Computed values

AlGa3BP5 (space group R3m, rhombohedral) was studied in GGA-PBEsol, where its elastic stiffness c33 equals 210.1 GPa, its elastic stiffness c44 equals 50.35 GPa, its Poisson's ratio (Voigt–Reuss–Hill average) equals 0.252, its HV (empirical estimate) equals 8.392 GPa, its longitudinal wave velocity of the polycrystalline aggregate equals 6.807 km s⁻¹ and its speed of sound (shear waves, polycrystal) equals 3.922 km s⁻¹.